PET-OMat-S (machine-learned potential) predicts that NbSi5C6 in P3m1, No. 156 has a stiffness matrix element C44 of 11.14 GPa.

LDA gives HfTaN2 in P-6m2, No. 187 a formation energy of -1.8 eV per atom.

MACE-MPA-0+D3(BJ) (machine-learned potential) predicts that Li2LuCl5 in I4/m (-1.5% uniaxial strain along [110]) has a cell volume per atom of 23 Å^3/atom.

PET-OMat-S (machine-learned potential) gives Mn3Co2IrGe6 in Cmmm a formation energy of -0.2 eV per atom.

GGA-PBEsol gives NbP in I41md, No. 109 a minimum optical phonon frequency ω_min at the Γ point (imaginary modes negative) of 180.6 cm^-1.

GGA-PBEsol predicts that ordered InSb0.75P0.25 in P-43m, No. 215 (remark: without LO-TO splitting) has a maximum zone-center phonon frequency (no LO-TO splitting) of 278 cm^-1.

GGA-PBE gives ordered Hf0.5Zr0.5NbO4 in P2/m, No. 10 (-0.8% [001] uniaxial strain) (remark: doubtful) a mean density of states in a window of roughly ±0.4 eV centred on EF of 0.637 states/eV per atom.

r²SCAN gives Sr2MgIrO6 in Fm-3m, No. 225 (remark: not the ground state; doubtful: the gap is so narrow that the bands may be crossed or inverted) a calculated band gap of 0.1 eV.